DFT results

HSE06 predicts that BaCaTi2O6 [Amm2] has a net magnetic moment μ of 0.0 μB/atom.
r2SCAN predicts that the (001) surface of strontium orthostannate (Sr2SnO4) [P4_2/ncm] (remark: with the H2O split) has a cation-site H2O adsorption energy of -1.62 eV and an adsorption energy difference (CO minus H2O) at a metal or metalloid cation site of 1.33 eV.
G₀W₀@r²SCAN (with r²SCAN's spin-orbit coupling added) gives simonite (As3HgS6Tl) a computed minimum direct band gap (G0W0+SOC) of 2.55 eV and a lowest direct bandgap relative to the fundamental bandgap (one-shot GW with spin-orbit interaction) of 0.03 eV.
the study of a defect (r²SCAN, against HSE06's band edges, with one trapped carrier's self-interaction removed) predicts that interstitial Cl in La2O2(O2) [C2/m] has an E_form (mid-gap Fermi level, growth conditions favoring the defect) of 2.32 eV and an interstitial E_f at E_F = E_g/2 (elemental chemical potential) of 0.78 eV.